Calculated properties

1. gas-phase reaction SeMe(OtBu) → SeMe + OtBu: ωB97M-V//PBE0-D3(BJ) (remark: not checked against measurements) bond dissociation enthalpy at 298 K 221.2 kJ/mol, reaction Gibbs energy, ΔrG, at T = 298 K and p = 1 bar 171 kJ/mol, reaction Gibbs energy, ΔrG, at T = 500 K and p = 1 bar 136 kJ/mol, reaction Gibbs energy, ΔrG, at T = 700 K and p = 1 bar 101 kJ/mol
2. 4H-carborundum, O_{C}–V_{Si} pair, 4H polytype, charge +1, spin 3/2, on the hexagonal site of C and the quasi-cubic site of Si, about Cs symmetry, nucleus: C with 4 Si at 1.86 to 1.95 Å, 3.12 Å from the atom with the most spin: HSE (remark: a state with opposed spins is lower; not HSE06's ground state) smallest-magnitude principal value of the ¹³C hyperfine tensor 9.47 MHz, principal ¹³C hyperfine coupling constant of intermediate magnitude 11.8 MHz, largest-magnitude principal value of the ¹³C hyperfine tensor 12.4 MHz, core-polarization correction to the ¹³C Fermi-contact hyperfine coupling -1.53 MHz
3. oxygen vacancy complexed with 2 H in the vicinity of the interface of amorphous Al₂O₃ with bixbyite-type In₂O₃(001), a-Al₂O₃ side of interface 1, d = 0.1 Å: HISS (remark: one site in one model; includes a wider rearrangement of the stack; the passivant doesn't stay bonded at the defect; the defect moves or rebonds away from this site; an unsure charge correction; not checked against measurements) binding energy (positive if bound) relative to 2 free H atoms (Fermi level at the CBM of bixbyite In2O3) 4.79 eV
4. AlCl3 adsorbed on bare monoclinic HfO2(-111), coverage 0.76 per nm², intact: ωB97M-V//r2SCAN+rVV10 (remark: not checked against measurements; counts from the monomer, though the vapour can be largely dimers) electronic adsorption energy ΔE_ads, exothermic negative -3.70 eV
5. the gas-phase dissociative ionization e⁻ + Si(OH)2(OEt) → Si(OH)2 + OEt⁺ (rearranged) + 2 e⁻: r2SCAN-D4//ωB97X-D3(BJ) (remark: not checked against measurements) thermodynamic energy threshold E_thr at 0 K 9.35 eV
6. rhenium cluster (n = 5) on a monolayer WSe₂ support, most stable three-dimensional or standing geometry: r2SCAN+rVV10 minimum Re-Re interatomic distance in the cluster 2.27 angstrom, shortest distance to a surface Se atom 2.41 angstrom, Q_Bader of the cluster 0.61 e, net Hirshfeld spin moment of the cluster 0.7 μB, E_adh (vs. isolated cluster at its as-adsorbed geometry, positive if bound) 4.05 eV
7. amorphous In-Ga-Zn oxide (In:Ga:Zn = 1:3:2), O atom (bonded to 1 In, 1 Ga and 1 Zn; 3.36 Å from the defect) at an O vacancy (charge +2; the missing O was bonded to 2 In and 1 Ga; nearest metals Ga at 2.0 Å, Ga at 2.4 Å, In at 2.4 Å, In at 3.0 Å and Ga at 3.0 Å): LAK on r2SCAN geometries (remark: such values missed their lab check; a learned potential made the glass; includes a lasting rearrangement of the glass) C_Q (e²qQ/h) of ¹⁷O 5.38 MHz
8. rutile TiO₂ supercell (16 formula units) with 1 Ta substituting for Ti and 1 N for O, stress-free Cm structure, most stable atomic arrangement found: DD-PBE0 on r2SCAN+rVV10 geometries (remark: not checked against measurements) calculated band gap Eg 2.83 eV
9. atomic F adsorbed on fluorinated bixbyite In2O3(111), with 10.1 F per nm², coverage 0.56 per nm²: r2SCAN+rVV10 (remark: the gap nearly closes, so it's sensitive to the cell and method; one of several forms of this termination; a bond of the surface opens) surface distortion energy 2.49 eV, interaction energy of adsorbate and substrate frozen in their adsorbed geometries -4.37 eV, change in nonlocal dispersion energy on adsorption -0.08 eV, ZPE change on adsorption 0.05 eV, highest harmonic wavenumber of the adsorbate 447 1/cm
10. gaseous NbMe5⁺, doublet, cation of: pentamethylniobium: ωB97X-D3(BJ) shortest distance from the central niobium atom to a ligand carbon atom 2.079 angstrom, longest Nb(center)–C(ligand) distance 2.863 angstrom, smallest C–Nb–C bond angle 77 °, maximum bond angle θ(C-Nb-C) 180 °
11. gas-phase reaction Nb(OMe)5 → Nb(OMe)4 + OMe: ωB97M(2)//PBE0-D3(BJ) (remark: not checked against measurements) bond dissociation enthalpy at 298 K 385.4 kJ/mol
12. amorphous Si₃N₄ with surface densities of 4.3 NH₂ and 4.3 NH per nm², MoCl5 adsorbed on a full inhibitor layer of benzotriazole (bound by benzotriazole + NH2* → C6H4N3* + NH3; 3.4 per nm²), 1.16 nm² periodic slab model: r2SCAN+rVV10 (remark: not checked against measurements; one patch of a glass that a learned potential made; the slab has a lower form) energy change on adsorption of the intact molecule (negative if bound) -0.72 eV